First-principles data

PBE0-D3(BJ)//ωB97X-D3(BJ) gives the reaction TeF$_{2}$(g) → TeF(g) + F(g) (remark: not checked against measurements) a bond dissociation energy at 0 K of 3.54 eV.
PBEsol (partly with r²SCAN force constants) + T-matrix and Boltzmann transport gives a substitutional Ag impurity at the Al site in wurtzite aluminum nitride [#186] (-2 charge state, 1 × 10²⁰ defects per cm³, excluding phonon scattering by free carriers) (remark: the same calculation in r2SCAN missed its lab check on dopants that give free carriers; from a small supercell, whose images affect the defect strongly) a mean rate of pure mass-difference scattering of phonons by defects at 2 THz of 1.7 ns⁻¹, a mean rate of pure mass-difference scattering of phonons by defects at 3 THz of 15 ns⁻¹, a mean rate of pure mass-difference scattering of phonons by defects at 4 THz of 130 ns⁻¹, a mean rate of pure mass-difference scattering of phonons by defects at 6 THz of 120 ns⁻¹, a mean rate of pure mass-difference scattering of phonons by defects at 8 THz of 65 ns⁻¹ and a mean rate of pure mass-difference scattering of phonons by defects at 12 THz of 63 ns⁻¹.
r²SCAN on HSE06 geometries predicts that a N–H defect pair (N$_{\mathrm{O}}$–H$_{\mathrm{i}}$) in HfSiO$_{4}$ (hafnium silicate) [#141] (charge -1, spin 1/2, about C1 symmetry, nucleus: O with 1 Si at 1.60 Å and 2 Hf at 2.18 to 2.22 Å, 2.18 Å from the atom with the most spin) (remark: this charge is never the stable one; the sign means little, as η is near 1) has a ¹⁷O quadrupolar coupling constant C$_{Q}$ of 2.67 MHz.
PBE0-D3(BJ)//ωB97X-D3(BJ) gives the gas-phase dissociation Nb(vinyl)F4 → Nb(vinyl)F3 + F (remark: not checked against measurements) a bond dissociation energy at 0 K of 5.17 eV.
DD-PBE0 gives As substituting for Si at the Σ5 (210)[001] symmetric tilt grain boundary in diamond-cubic Si (in charge state +1, with 0.99 nm² of boundary area per solute atom) (remark: not checked against measurements; no finite-size charge correction) an energy change on moving the solute from a substitutional site in bulk Si to the most stable segregation site of -0.13 eV.
DFT (r2SCAN) gives a vacant O site near the boundary between a nitrided SiO$_{2}$ film and the polar faces of the 4H polytype of SiC (defect 0.9 Å deep in amorphous SiO$_{2}$ from interface no. 1, nitridated SiO$_{2}$ on the Si face of (0001) 4H-SiC, at a site bound to 2 Si) (remark: one site in one model; one charge is only metastable; the same calculation in HSE06 missed its lab check) a thermodynamic charge-state transition energy (+2/0) measured from the valence band top of 4H-SiC of -0.13 eV and a thermodynamic charge-state transition energy (+1/0) measured from the valence band top of 4H-SiC of -0.26 eV.
ωB97X-D3(BJ) predicts that the gas-phase addition of SiH$_{2}$Cl$_{2}$ to MoO$_{2}$I$_{2}$ to form MoO(SiH$_{2}$ClO)ClI$_{2}$ has a S(TS) − S(separated reactants) at 298 K and 1 bar on the singlet spin surface of -182.6 J/(mol K) and a ZPE(TS) − ΣZPE(isolated reactants) for the singlet path of 3.5 kJ/mol.
PBEsol ΔSCF on r²SCAN+rVV10 geometries predicts that an O atom (in C10H10Co2O4; bonded to C, and to Rh of the surface) of reacted dicobalt hexacarbonyl tert-butylacetylene (split into C10H10Co2O4 (on Rh) and 2 × CO (on Rh)) on uncovered (111) face of rhodium (surface concentration Γ = 1.01 nm⁻²) (remark: not checked against measurements; other products may be lower) has a core-level O 1s binding-energy shift (relative to O bonded to C in gaseous CCTBA, after adding the adsorbate-free surface's work function) of -3.36 eV.
r²SCAN ΔSCF on r²SCAN+rVV10 geometries predicts that a Zr atom (bonded to 4 F, and to 3 O of the surface) of intact adsorbed ZrF4 on hydroxyl-covered (0001) face of alpha-Al$_{2}$O$_{3}$ bearing 15.3 bridged OH groups per square nanometre (surface concentration Γ = 0.73 nm⁻²) (remark: its lab check passed, but had no case like this; its calibration, in a metal, may not carry over; less sure for a transition metal in a compound) has a Zr 3d5/2 binding energy (referenced to the vacuum level of the adsorbate-free surface, calibrated to one measured line) of 186.49 eV.
BEEF-vdW on rescaled rev-vdW-DF2 geometries predicts that O at a subsurface interstitial site of Ir(111) (3 O* per cell, areal density 5.2 nm⁻², weakest-binding one moved to its minimum-energy site 2.15–4.3 Å under the surface, other O* staying adsorbed) (remark: the same calculation in rev-vdW-DF2 missed its lab check on pure metals) has an energy referenced to oxygen adsorbed on the surface of 3.72 eV.
B3LYP-D4/C-PCM predicts that the first transition state in the aqueous cleavage of the Si-N bond of Si(OH)3-NHSiH3 (a cluster model of silicon nitride) by acetic acid (3 further explicit waters, etchant at 1 mol/L, associative path; at this point: Si-O forms) has a Si–N distance to the leaving group of 1.824 angstrom, an imaginary-mode frequency ν$_{i}$ (magnitude) of 43 cm⁻¹, a Si···O distance for the bond being formed of 2.900 angstrom and an angle between the forming bond and the leaving-group bond of 170 °.
r²SCAN-D4//ωB97X-D3(BJ) predicts that the reaction SnCl$_{2}$Br(g) → SnCl$_{2}$(g) + Br(g) (remark: not checked against measurements) has a bond dissociation energy at 0 K of 1.54 eV.
r²SCAN+rVV10 gives a Br atom (bonded to Si of the surface) of reacted SiBr4 (split into Br3Si (on Ni and Si) and Br (on Si)) on pristine (010) facet of Pnma NiSi (smallest lattice constant b) (surface concentration Γ = 0.89 nm⁻²) (remark: the thin slab distorts; the surface is metastable, as it has a lower form; other products may be lower) a length of the Br-Si bond to the substrate of 2.27 angstrom and a height above the topmost non-hydrogen atom of the adsorbate-free surface of 2.2 angstrom.
RPBE on rescaled rev-vdW-DF2 geometries gives Sb replacing one Ni atom in the topmost atomic layer of the Ni-terminated (100) surface of δ-Ni$_{2}$Si (crystal axes b, a, c in order of increasing length) (remark: the same calculation in rev-vdW-DF2 missed its lab check on pure metals; reference state: run without spin, though it may be magnetic) a segregation energy relative to the equivalent site 4.4 Å below the surface (negative if this site is favored) of -3.96 eV.
PBE0-D3(BJ)/SMD//B3LYP-D4 with 12 explicit outer waters predicts that the reaction C$_{3}$H$_{8}$NO$_{3}$⁺(aq) ⇌ C$_{3}$H$_{7}$NO$_{3}$(aq) + H⁺(aq) (ligand, in any protonation state: L-serinate) (remark: the method's mean absolute error on like measurements is 1.6 log units) has an acid dissociation constant (pKa) at 25 °C of 1.8.
rev-vdW-DF2 gives an ordered monolayer of the phosphonic acid C18H39O3P (R-PO(OH)2 → RPO3H* + ½ H2, R = octadecyl) on clean Au(111) single-crystal surface (packing density 3.92 molecules/nm², 2 per supercell) (remark: without the herringbone reconstruction) a number of gauche defects in the chains of 0 per cell, a mean count of surface attachment bonds of 2 per molecule and a mean bonding distance between oxygen in the molecule and gold in the surface of 2.30 angstrom.
r²SCAN with semicore states gives an O atom (bonded to 1 In and 2 Zn at 1.92 to 2.08 Å) in a-In–Ga–Zn–O with cation ratio In:Ga:Zn = 1:3:6 (undefected host, quenched structure no. 2) (remark: such values missed their lab check; a learned potential made the glass) a ¹⁷O quadrupole coupling C_Q (eQV_zz/h) of 5.29 MHz.
r²SCAN+rVV10//rev-vdW-DF2 gives adsorbed RuF3 on Al-terminated RuAl(100) carrying 11.2 pre-adsorbed F per nm² (slab area 1.07 × 10⁻¹⁴ cm² per cell) (remark: the same calculation in rev-vdW-DF2 missed its lab check on clean surfaces; the surface itself rearranges; the layer rearranges into a higher form than its reference, and a lower one may exist; an adsorbed state may be short-lived) a change in adsorption energy relative to the clean surface (positive = weaker binding) of 2.48 eV.
HSE06 on r²SCAN geometries gives an O atom (bonded to 1 In, 1 Ga and 1 Zn; 3.51 Å from the defect) at interstitial H (charge +1; as a hydroxyl; nearest metals Ga at 2.4 Å, Ga at 2.6 Å, In at 2.8 Å, Zn at 3.1 Å and In at 3.3 Å) in a-In–Ga–Zn–O with cation ratio In:Ga:Zn = 1:1:2 (remark: such values missed their lab check; a learned potential made the glass) a ¹⁷O quadrupole coupling C_Q (eQV_zz/h) of 5.91 MHz.
hybrid DFT (HSE06) gives a substitutional In impurity at the Si site in 4H-silicon carbide [#186] (at the h site of Si, total magnetic moment 1 μ_B for q = 0 and 0 μ_B for q = -1) an acceptor level (0/−) above E$_{v}$ of 0.39 eV and an acceptor level (0/−) below E$_{c}$ of 2.75 eV.
LAK on r²SCAN geometries predicts that an O atom (bonded to 1 Ga and 2 Zn; 3.49 Å from the defect) at an O vacancy (charge 0; the missing O was bonded to 1 In, 2 Ga and 1 Zn; nearest metals Ga at 1.6 Å, In at 1.6 Å, Zn at 1.9 Å, Ga at 3.2 Å and Ga at 3.2 Å) in amorphous In-Ga-Zn oxide (In:Ga:Zn = 1:2:1) (remark: such values missed their lab check; a learned potential made the glass; includes a lasting rearrangement of the glass) has a ¹⁷O quadrupole coupling C_Q (eQV_zz/h) of 3.89 MHz.
harmonic transition-state theory on optB88-vdW//rev-vdW-DF2 predicts that the reaction Co(iPr-dad)2* → Co(CH3CH(CH3)NCHCNCH(CH3)CH3)(iPr-dad)* + H* on Si-terminated CoSi2(111) (iPr-dad: 1,4-diisopropyl-1,4-diazabutadiene) (remark: the same calculation in rev-vdW-DF2 missed its lab check on barriers; close to its periodic image, so may depend on the cell's size) has a log10(k$_{rev}$/s⁻¹) at 300 °C, per site at unit coverages of -13.7.
PBEsol on r²SCAN+rVV10 geometries predicts that rutile TiO2 ((110) film strained 50% of the way to the lattice of SnO2, space group Ima2, the ideal rutile cell's axes a ≤ b) (remark: this method missed its lab check) has an optical dielectric constant along the a axis of 7.16, a high-frequency dielectric constant along b of 7.16 and an ε$_{∞}$ along c of 8.14.
hybrid DFT (HSE06) gives an O vacancy near the interface of orthorhombic Hf0.5Zr0.5O2(100) on amorphous SiO2 (1.8 Å into the orthorhombic Hf0.5Zr0.5O2 from interface 2, at a site bonded to 1 Hf + 2 Zr, Fermi level at the VBM of orthorhombic Hf0.5Zr0.5O2, against O2 molecules) (remark: one site in one model; not converged with the cell's size; not checked against measurements) a formation energy, charge state +2 of -1.41 eV.
r²SCAN-D4//PBE0-D3(BJ) gives the gas-phase reaction MoCp(allyl)(CO)2 + NH3 → Mo(allyl)(NH2)(CO)2 + CpH (remark: not checked against measurements) a 298 K reaction enthalpy of 187.6 kJ/mol.
scalar-relativistic PBE0 gives a neutral Y atom interacting with a neutral Hg atom in vacuum (b = 0 trajectory on the lowest electronic state found, as a function of relative translational energy) (remark: not checked against measurements) a minimum interatomic separation R$_{min}$ in a collision at 1000 eV of 0.728 angstrom and a minimum interatomic separation R$_{min}$ in a collision at 3000 eV of 0.529 angstrom.
optB88-vdW//rev-vdW-DF2 predicts that the reaction Ru(C2H5)* + H* → Ru* + C2H6* on Ru(0001) (remark: this method puts whole depositions too far uphill) has a surface reaction energy ΔE, each adsorbate in its own cell of 0.26 eV.
harmonic transition-state theory on RPBE//rev-vdW-DF2 gives the reaction TiBr4* + AlCl3* → AlBrCl3* + TiBr3* on Al-terminated γ-TiAl(110) (remark: close to its periodic image, so may depend on the cell's size; further bonds break past the saddle) a log10 of the forward rate constant in s⁻¹ at 200 °C, per site at unit coverages of 0.4, a log10 of the forward rate constant in s⁻¹ at 300 °C, per site at unit coverages of 2.4 and a log10 of the forward rate constant in s⁻¹ at 400 °C, per site at unit coverages of 3.9.
PBEsol ΔSCF on r²SCAN+rVV10 geometries predicts that a Si atom (bonded to 3 H and Si) of intact adsorbed Si2H6 on hydroxylated monoclinic HfO2(-111), with 2.3 terminal OH and 2.3 bridging OH per nm² (coverage 0.76 per nm²) (remark: its lab check passed, but had no case like this) has a Si 2p3/2 binding energy (referenced to the vacuum level of the adsorbate-free surface, calibrated to one measured line) of 104.74 eV.
DFT (r2SCAN) gives an As vacancy in zinc-blende aluminum arsenide [#216] (charge state -1) (remark: such values missed their lab check, which had only other elements) an initial-state Al 2p core-level binding-energy shift relative to the perfect crystal, averaged over 4 atoms 2.1 Å from the defect center of -0.24 eV and an initial-state Al 2p core-level binding-energy shift relative to the perfect crystal, averaged over 4 atoms 4.8 Å from the defect center of -0.39 eV.
DFT (r2SCAN) gives Ta on Mg's site in rutile MgF2 [P42/mnm] (remark: the spin is unsure) a no. of unpaired e⁻ (charge +3) of 0.0, a no. of unpaired e⁻ (charge +2) of 1, a no. of unpaired e⁻ (charge +1) of 2, a no. of unpaired e⁻ (charge 0) of 3, a Ta site-projected magnetic moment inside the PAW augmentation sphere, defect charge +2 of 0.78 μ_B and a Ta site-projected magnetic moment inside the PAW augmentation sphere, defect charge +1 of 1.51 μ_B.
transition-state theory on ωB97M-V//r²SCAN+rVV10 gives the reaction SiHCl3(g) → SiCl3* + H* (dissociative adsorption; SiCl3 goes to the Si atom and H to the Ge atom) at the two atoms of one dimer (bare Si and bare Ge) on H-terminated Si(001)-(2×1) except at the reaction site (periodic surface cell, 2.36 nm²) (remark: r2SCAN+rVV10 missed its lab check on barriers) a log10 r (r in s⁻¹ per free site), from the gas phase at 1 Torr and 400 °C of -1.2, a log10 r (r in s⁻¹ per free site), from the gas phase at 1 Torr and 600 °C of -0.6, a log10 r (r in s⁻¹ per free site), from the gas phase at 1 Torr and 800 °C of -0.2, a log10 r (r in s⁻¹ per free site), from the gas phase at 1 Torr and 1000 °C of 0.2, a lg(k/s⁻¹), adsorbed state → TS, at 400 °C of 6.2 and a lg(k/s⁻¹), adsorbed state → TS, at 600 °C of 7.5.